Calculated properties

compound & theory & remark & result \\
\hline
amorphous Si64B36 oxynitride with 50% N & r²SCAN+rVV10 & a learned potential made the glass & density 2.434 g/cm³; Young's modulus 125 GPa; mean coordination of the cations 3.61; mean bond length 1.613 Å; formation energy -1.81 eV/atom \\
non-crystalline Ge13Se50Te37 & r²SCAN with HSE06's shift & a learned potential made the glass & refractive index at 1550 nm 3.568 \\
non-crystalline Ag24Ge24S52 & r²SCAN+rVV10 & a learned potential made the glass & density 4.517 g/cm³; Young's modulus 33.2 GPa; mean coordination 3.73; mean bond length 2.465 Å; formation energy -0.216 eV/atom \\
non-crystalline Te0.4Ge0.3Se0.3 & r²SCAN with HSE06's shift & a learned potential made the glass & refractive index at 1550 nm 3.467 \\